According to r2SCAN on HSE06 geometries, N on O's site next to N on O's site in rutile GeO2 in P42/mnm (charge 0, spin 1, about C2h symmetry, nucleus: O with 3 Ge at 1.88 to 1.91 Å, 2.68 Å from the atom with the most spin, mean of 4 alike) (remark: in a test radical the isotropic part was over 25% off the all-electron value) has a ¹⁷O hyperfine coupling (A<sub>xx</sub> + A<sub>yy</sub> + A<sub>zz</sub>)/3 of -4.58 MHz and an anisotropic part b of the ¹⁷O hyperfine interaction (A∥ = a<sub>iso</sub> + 2b) of -2.85 MHz.

According to r2SCAN on HSE06 geometries, hafnium-site titanium paired with zirconium-site lanthanum (Ti<sub>Hf</sub>–La<sub>Zr</sub>) in Hf1 O4 Zr1 in Pc (polar orthorhombic phase, Hf and Zr in alternate (001) planes, charge -2, spin 1/2, about C1 symmetry, nucleus: O with 1 Ti at 1.92 Å, 1 Hf at 2.03 Å and 1 La at 2.40 Å, 1.92 Å from the atom with the most spin) (remark: in a test radical the isotropic part was over 25% off the all-electron value) has a ¹⁷O hyperfine coupling (A<sub>xx</sub> + A<sub>yy</sub> + A<sub>zz</sub>)/3 of 5.36 MHz and an anisotropic part b of the ¹⁷O hyperfine interaction (A∥ = a<sub>iso</sub> + 2b) of -1.48 MHz.